Calculated properties

Compound, Symmetry, Theory, Volume [Å³/atom]
intermetallic Fe4Ni5Pt, C2/m, r²SCAN, 11.6
C18H17N3OS, P-1, r2SCAN+rVV10, 9.3
RbSr(BH4)3, Pna21, r²SCAN, 11.2
CeClF2, Cmcm, r2SCAN+U, 18.3
Cu2CdO3, Pmmn, r2SCAN+U, 11.7
intermetallic SrAgGa, P6_3/mmc, r²SCAN, 25.9
intermetallic NiCuSn4, P4/mmm, r²SCAN, 21.1
intermetallic Ba6Mg2In, Fmmm, r²SCAN, 49.6
sodium barium nickel hydride (NaBaNiH3), P6_3/mmc, r²SCAN, 14.4
Rb4Ag2BiAs, Amm2, r2SCAN+rVV10, 35.3
calcium aluminum telluride (CaAl2Te4), Cccm, r2SCAN+rVV10, 31.5
C11H11Br2NO5, P-1, r2SCAN+rVV10, 10.7
strontium vanadium oxide (Sr3V5O12), I4_1/acd, r2SCAN+U, 12.9
W3MoTe8, P-6m2, r2SCAN+rVV10, 25.7
KIBrF, R3m, r2SCAN+rVV10, 32.1
lithium scandium plutonium selenide (Li2ScPuSe4), P2/m, r²SCAN, 22.6